Computed values

With DFT (PBEsol), we obtain for a (101) slab of Ru2Co2CuAl5 (P4/mmm, no. 123) (11.6 Å film) a magnetic moment of 0.12 μB/atom.

With HISS, we obtain for a (101) slab of BaMn2Ge2 (I4/mmm, no. 139) (7.7 Å film) a magnetic moment of 1.36 μB/atom.

Calculations on a freestanding sheet of V2MnBr6 (C2/m, no. 12) (2 layers) with r2SCAN+rVV10 (remark: not the ground state) yield a magnetic moment of 1.22 μB/atom.

With r2SCAN+D3(BJ), we obtain for a (001) slab of Ca2RhF8 (C2/m, no. 12) (12.7 Å film) a magnetic moment of 0.09 μB/atom.